Simulation summary

Crystal, Space group, Method, Calculated minimum direct band gap [eV], experiment
zinc-blende CdS, F-43m, r2SCAN0, 3.04, band gap 2.4 eV (sphalerite)